Computed values

orthorhombic ordered Sr2PtCd3Al2.5Ga1.5 (Fmm2)
functional: HSE06
formation energy: -0.39 eV/atom

triclinic AlAgSiTe3Se (P1)
functional: MACE-MPA-0 (machine-learned potential)
formation energy: -0.32 eV/atom

trigonal NaKRbSb (P-3m1)
functional: r2SCAN
formation energy: -0.57 eV/atom

monoclinic Ag2Li3Lu (C2/m)
functional: r2SCAN
formation energy: -0.07 eV/atom

monoclinic Mo3Ta5 (C2/m)
functional: LDA
remark: doubtful: it includes the strain energy of another functional's geometry
formation energy: -0.13 eV/atom

CsRb2LaF6 (C2/m)
functional: PBEsol
formation energy: -3.26 eV/atom

orthorhombic CoZnAg4Ba4O4Se4 (Cmmm)
functional: PBEsol
formation energy: -1.35 eV/atom

monoclinic ordered Hf0.4Zr0.2Ti0.4S2 (C2/m)
functional: rev-vdW-DF2
formation energy: -1.61 eV/atom

tetragonal Mn2VNb (P4/mmm)
functional: vdW-DF2
remark: doubtful: it includes the strain energy of another functional's geometry
formation energy: -0.14 eV/atom

Fr2Se (Fm-3m)
functional: PBEsol
formation energy: -0.99 eV/atom

TaNbMo2Se8 (Cm)
functional: rev-vdW-DF2
formation energy: -0.75 eV/atom

trigonal PtSn2Se6 (P-31m)
functional: r2SCAN
remark: doubtful: it includes the strain energy of another functional's geometry
formation energy: -0.47 eV/atom

tetragonal ordered In0.4Ga0.2Al0.4Sb (I-4m2)
functional: MS0
remark: doubtful: it includes the strain energy of another functional's geometry
formation energy: -0.17 eV/atom

rhombohedral Sn4SbP2 (R-3m)
functional: r2SCAN
formation energy: 0.04 eV/atom

monoclinic ordered Sn0.8Ge0.2S0.2Se1.8 (Cm)
functional: optPBE-vdW
remark: doubtful: it includes the strain energy of another functional's geometry
formation energy: -0.28 eV/atom

tetragonal ordered Sc2Al0.5In0.5Si2 (P4/m)
functional: r2SCAN
formation energy: -0.70 eV/atom

trigonal ordered Ta0.375Nb0.625N (P3m1)
functional: r2SCAN
formation energy: -1.37 eV/atom

triclinic PtNi3Rh6Ir4 (P1)
functional: PET-OMat-S (machine-learned potential)
formation energy: 0.00 eV/atom

rhombohedral Sb3Se4 (R-3m)
functional: r2SCAN+rVV10
remark: doubtful: it includes the strain energy of another functional's geometry
formation energy: -0.18 eV/atom

tetragonal CuPdPtHf (I-4m2)
functional: r2SCAN
formation energy: -0.80 eV/atom

triclinic TiAgLiK2S4 (P1)
functional: MACE-MPA-0+D3(BJ) (machine-learned potential)
formation energy: -1.16 eV/atom

rhombohedral GaYO3 (R-3c)
functional: WC
formation energy: -2.75 eV/atom

orthorhombic ordered Mg0.5Hg0.5Se (Pmn2_1)
functional: PET-OMAD-S (machine-learned potential)
formation energy: -0.70 eV/atom

orthorhombic PbRb2O3 (Pnma)
functional: SCAN
remark: doubtful: it includes the strain energy of another functional's geometry
formation energy: -1.38 eV/atom